{"formula": "GeZr3O8", "sg": "Pmm2, no. 25", "xc": "DFT-PBE", "mean electron mass [electron masses]": 0.50}
{"formula": "RbCsO", "sg": "F-43m, no. 216", "case": "biaxial ε_∥ = -1%, (001) plane", "xc": "DFT-r2SCAN", "mean electron mass [electron masses]": 0.36}
{"formula": "γ-Zn3P2O8", "sg": "P2_1/c, no. 14", "case": "ε_[010] = +2%, uniaxial", "xc": "GLLB-SC", "mean electron mass [electron masses]": 0.47}
{"formula": "titanium orthosilicate (TiSiO4)", "sg": "F-43m, no. 216", "xc": "DFT-r2SCAN", "mean electron mass [electron masses]": 3.85}
{"formula": "ZrBr4", "sg": "P2/c", "case": "-1.5% biaxial strain in the (001) plane", "xc": "r2SCAN+D3(BJ)", "remark": "doubtful: the k-points may have missed a band edge, or a crossing of bands", "mean electron mass [electron masses]": 3.01}
{"formula": "In2YN3", "sg": "P-3m1, no. 164", "xc": "r2SCAN+rVV10", "mean electron mass [electron masses]": 0.15}
{"formula": "CdCl2-type nickel chloride", "sg": "R-3m, no. 166", "xc": "rev-vdW-DF2", "remark": "doubtful", "mean electron mass [electron masses]": 1.16}
{"formula": "Sn4S7Se", "sg": "R3m", "case": "-2.4% biaxial strain in the (10-10) plane, other dimensions held", "xc": "DFT (LDA)", "mean electron mass [electron masses]": 0.34}
{"formula": "Al2GaP2As", "sg": "P3m1", "case": "-3% biaxial strain in the (10-10) plane", "xc": "DFT-PBE", "mean electron mass [electron masses]": 0.35}
{"formula": "barium titanate (BaTiO3)", "sg": "Pm-3m, no. 221", "case": "in the SrTiO3 lattice", "xc": "WC", "mean electron mass [electron masses]": 0.58, "experiment": "unstrained BaTiO3 (P4mm): electron mass 6.5 m_e"}
{"formula": "ordered MoS0.25Se1.75", "sg": "P3m1, no. 156", "xc": "DFT-PBE", "mean electron mass [electron masses]": 0.60}
{"formula": "Zr2BaO5", "sg": "C2/m, no. 12", "xc": "LDA+U", "mean electron mass [electron masses]": 1.16}
{"formula": "Ga2Tl2SeTe3", "sg": "Fmm2, no. 42", "xc": "DFT-PBE", "remark": "doubtful: the gap is so narrow that the bands may be inverted", "mean electron mass [electron masses]": 0.14}
{"formula": "MoWS3Te", "sg": "P2_1/m, no. 11", "xc": "vdW-DF-C09", "remark": "doubtful", "mean electron mass [electron masses]": 0.66}
{"formula": "YCs3Br6", "sg": "Fm-3m, no. 225", "xc": "DFT-PBEsol", "mean electron mass [electron masses]": 0.39}
{"formula": "Zn3HgCdS5", "sg": "R3m, no. 160", "case": "biaxial ε_∥ = -0.75%, (11-20) plane", "xc": "DFT-PBEsol", "mean electron mass [electron masses]": 0.12}
{"formula": "CsCuMoS4", "sg": "F-43m", "xc": "DFT-PBE", "mean electron mass [electron masses]": 1.15}
{"formula": "Al4TeSe2S", "case": "two-dimensional crystal", "xc": "DFT (LDA)", "mean electron mass [electron masses]": 0.39}
{"formula": "NbTaLi2S6", "sg": "R3, no. 146", "case": "biaxial ε_∥ = +2%, (0001) plane", "xc": "DFT-r2SCAN", "mean electron mass [electron masses]": 0.53}
{"formula": "calcite calcium carbonate", "sg": "R-3c, no. 167", "xc": "DFT-PBE", "remark": "doubtful", "mean electron mass [electron masses]": 2.21}
{"formula": "FeBi2ScO6", "sg": "R3, no. 146", "case": "+2.4% strain along [0001], no Poisson relaxation", "xc": "DFT-PBEsol", "remark": "doubtful", "mean electron mass [electron masses]": 3.46}
{"formula": "Al3As2Sb", "sg": "P3m1, no. 156", "case": "biaxial ε_∥ = +0.5%, (0001) plane", "xc": "DFT-r2SCAN", "mean electron mass [electron masses]": 0.21}
{"formula": "In2Zn2O5", "sg": "P6_3/mmc, no. 194", "xc": "revPBE", "mean electron mass [electron masses]": 0.15}
{"formula": "LiCu7O4", "sg": "P2/m", "xc": "DFT-PBEsol", "mean electron mass [electron masses]": 1.96}